hexagonal K3Pt2Tl3 (P-62m, No. 189) by r²SCAN+rVV10 -> net magnetic moment μ 0.0 μB/atom
rhombohedral In3Pb (R-3m, No. 166) by anisotropic Eliashberg theory in PBEsol -> anisotropic Eliashberg Tc 4.4 K
MgAl2Se4 (R-3m) by r²SCAN+rVV10 -> lowest optical phonon frequency ω_opt(Γ) 39 1/cm, frequency of the highest optical mode at the Γ point (LO–TO splitting included) 481 1/cm
orthorhombic calcium diiodide (Pnnm, No. 58) by r²SCAN+rVV10 -> net magnetic moment μ 0.0 μB/atom
monoclinic niobium dioxychloride (P2_1/m, No. 11) by HSE06 hybrid DFT -> calculated band gap 3.9 eV
monoclinic Br12Ca7Hg5O6 (P2_1/m, No. 11) by r²SCAN+rVV10 -> ρ_calc 5.23 g/cc, decomposition energy ΔEd (compound minus competing phases) 13 meV per atom, crystal binding energy relative to isolated atoms 3.63 eV atom⁻¹
triclinic KNO (P-1, No. 2) by r2SCAN meta-GGA -> high-frequency relative permittivity 2.53, lowest optical phonon frequency ω_opt(Γ) 66 1/cm, frequency of the highest optical mode at the Γ point (LO–TO splitting included) 1367 1/cm
tetragonal ordered MgIn0.5Al0.5Te2 (I-42m, No. 121) by r²SCAN+rVV10 -> net magnetic moment μ 0.0 μB/atom
trigonal Ba2GaHSn3 (P3m1, No. 156) by r²SCAN+rVV10 -> calculated Eg^dir 0.26 eV
Li2CaAu4 (I4/mmm) by DFT (PBE) -> net magnetic moment μ 0.0 μB/atom
LiGaO2 (I-42d) by r²SCAN, of the electrons alone, at long wavelengths -> optical refractive index 1.769, birefringence δ 0.045 [measured: LiGaO2 (Pna21): refractive index 1.7626 (single crystal, at 580 nm, middle principal value)]
Ra4PtSe3 (P4/mmm) by derived from perturbation theory for the dielectric response (r²SCAN) -> maximum refractive index n over all polarization directions 2.45, average Born effective charge of Pt -2.27 e
orthorhombic AgFeSe2 (Pmc2_1, No. 26) by r²SCAN+rVV10 -> ρ_calc 5.66 g/cc, crystal binding energy relative to isolated atoms 3.65 eV atom⁻¹
rhombohedral La2LiO6Ta (R-3, No. 148) by HSE06, of the electrons alone, at long wavelengths -> birefringence δ 0.075, optical refractive index 2.061
orthorhombic Ca2Ga2O5 (Ima2, No. 46) by r2SCAN meta-GGA (remark: without LO-TO splitting) -> maximum zone-center phonon frequency (no LO-TO splitting) 755 1/cm
NbO2(ClO2) (Pc) by r²SCAN+rVV10 -> atomic volume 15 A^3/atom
BiScO3 (Pnma) by HSE06 hybrid DFT -> calculated band gap 4.0 eV
AcNbO4 (I41/a) by r2SCAN meta-GGA -> formation enthalpy -3.4 eV atom⁻¹
tetragonal GeSSc (P4/nmm, No. 129) by r2SCAN meta-GGA -> ρ_calc 4.56 g/cc, decomposition energy ΔEd (compound minus competing phases) 138 meV per atom, crystal binding energy relative to isolated atoms 4.94 eV atom⁻¹, density of states at the Fermi energy 0.32 per eV per atom
rhombohedral KNi2S3 (R-3m, No. 166) by r²SCAN, of the electrons alone, at long wavelengths -> birefringence δ 1.663
orthorhombic CaLiP (Pnma, No. 62) by r2SCAN meta-GGA -> Fröhlich polaron coupling constant αh of valence-band holes 0.98, binding energy of the large hole polaron 40.2 meV, optical dielectric constant entering the Fröhlich polaron model 7.29, static dielectric constant used in the polaron calculation 16.4, average energy of the polar LO modes 41 meV
CdZr(BO3)2 (R-3c) by r2SCAN meta-GGA -> atomic volume 11 A^3/atom
hexagonal LaPt5 (P6/mmm, No. 191) by r2SCAN meta-GGA -> ω_max(Γ) without LO-TO splitting 218 1/cm, lowest optical phonon frequency 45 1/cm, frequency of La vibrating in phase with its periodic images 82 1/cm
KMgBi (P4/nmm) by HSE06 hybrid DFT -> net magnetic moment μ 0.0 μB/atom
rhombohedral AsCa2Cl (R-3m, No. 166) by r²SCAN+rVV10 -> ρ_calc 3.03 g/cc, decomposition energy ΔEd (compound minus competing phases) 24 meV per atom, crystal binding energy relative to isolated atoms 4.15 eV atom⁻¹
CaPoF6 (P1) by r2SCAN meta-GGA -> ρ_calc 5.01 g/cc, decomposition energy ΔEd (compound minus competing phases) 13 meV per atom, crystal binding energy relative to isolated atoms 4.24 eV atom⁻¹
Dion–Jacobson Ba2CsNb3O10 by r²SCAN, averaged at 300 K -> average hole effective mass 1.97 m_e
Cs4Ni6Sb3As3 (P-6m2) by r²SCAN+rVV10 -> maximum plasma energy ħω_p 4.07 eV, ratio of the largest to the intermediate principal plasma frequency 6.5
LiIrPtGa (F-43m) by DFT (PBEsol) -> electrical resistivity of a square nanowire 8 nm wide at 300 K 14.1 uOhm cm
tetragonal Al6Pt (P4/mmm, No. 123) by r²SCAN+rVV10 -> formation enthalpy -0.3 eV atom⁻¹
orthorhombic stannic sulfide (Pnnm, No. 58) by r²SCAN+rVV10 -> lowest optical phonon frequency 36 1/cm, frequency of the highest optical mode at the Γ point (LO–TO splitting included) 365 1/cm
hexagonal lithium zinc antimonide (P6_3mc, No. 186) by r²SCAN+rVV10 -> formation enthalpy -0.4 eV atom⁻¹